r²SCAN run on scandium gallium antimonide (Sc10Ga3Sb3) (P-62m) (remark: the magnetic order is undecided) finished: net spin moment = 0.05 μB per atom
r²SCAN run on Li-Ba-Mg compound Li10BaMg2 (Fmmm) finished: net spin moment = 0.00 μB per atom
GGA-PBEsol run on rubidium sulfide (Rb2S3) (Cmc21) finished: net spin moment = 0.00 μB per atom
HSE run on copper tantalum oxide (CuTaO3) (R-3c) finished: net spin moment = 0.00 μB per atom
r²SCAN run on Sr-Ag-In compound SrAg2In5 (Immm) finished: net spin moment = 0.00 μB per atom
r2SCAN+U run on Na2CuF4 (P21/c) (remark: the magnetic order is undecided) finished: net spin moment = 0.14 μB per atom
r²SCAN run on titanium tantalum nitride (Ti3TaN2) (Cmcm) finished: net spin moment = 0.00 μB per atom
r²SCAN run on NS3Sc4 (Cmmm) finished: net spin moment = 0.00 μB per atom
r²SCAN run on NiAs-type MgPo (P63/mmc) finished: net spin moment = 0.00 μB per atom
r²SCAN run on ZrTa2N4 (Cmcm) finished: net spin moment = 0.00 μB per atom
r²SCAN run on praseodymium ruthenium silicide (PrRuSi) (Pnma) (remark: 4f moments left out) finished: net spin moment = 0.00 μB per atom
r²SCAN run on Ca-Zn-Al compound CaZn10Al2 (Fmmm) finished: net spin moment = 0.00 μB per atom
r2SCAN+rVV10 run on In3PTe2Se (Pmn21) finished: net spin moment = 0.00 μB per atom
r²SCAN run on AuTlSb (Pna21) finished: net spin moment = 0.00 μB per atom
r²SCAN run on Fe-Ni compound Fe5Ni (Cmmm) finished: net spin moment = 2.44 μB per atom
r²SCAN run on nickel oxide (Ni5O6) (C2/m) finished: net spin moment = 0.00 μB per atom
r2SCAN+rVV10 run on potassium gold selenide (KAuSe) (Cmcm) finished: net spin moment = 0.00 μB per atom
r²SCAN run on strontium copper cobalt nitride (Sr2CuCoN2) (P42/mnm) finished: net spin moment = 0.00 μB per atom
r²SCAN run on yttrium indium nitride (Y3InN2) (P63/mmc) finished: net spin moment = 0.00 μB per atom
r2SCAN+rVV10 run on Bi2Si2Y5 (Cmce) finished: net spin moment = 0.00 μB per atom
r2SCAN+rVV10 run on ScSbSe3 (R3m) finished: net spin moment = 0.00 μB per atom
HSE run on MgNa2O8Si3 (P21) finished: net spin moment = 0.00 μB per atom
r²SCAN run on Ca-Pd-Zn compound Ca2PdZn2 (Immm) finished: net spin moment = 0.00 μB per atom
r²SCAN run on Ta-Mo-Fe compound Ta4MoFe (P-3m1) finished: net spin moment = 0.00 μB per atom
r²SCAN run on strontium manganese ruthenium oxide (Sr2MnRuO6) (I4/m) (remark: the magnetic order is undecided) finished: net spin moment = 0.00 μB per atom
r²SCAN run on Ce-Fe-Ga compound CeFe2Ga8 (Pbam) finished: net spin moment = 0.00 μB per atom
r2SCAN+rVV10 run on silver cadmium indium selenide (AgCd2InSe4) (Pmn21) finished: net spin moment = 0.00 μB per atom
r2SCANh run on B2Cu2SSe3 (C2) finished: net spin moment = 0.00 μB per atom
r²SCAN run on Sr-Pd-Zn compound SrPd2Zn9 (I41/amd) finished: net spin moment = 0.00 μB per atom
r²SCAN run on O12Sb4Sr3 (Im-3m) finished: net spin moment = 0.00 μB per atom
r2SCAN+rVV10 run on copper scandium telluride (Cu2ScTe3) (C2/m) finished: net spin moment = 0.00 μB per atom
r²SCAN run on Ni-Be compound Ni7Be (Fm-3m) finished: net spin moment = 0.52 μB per atom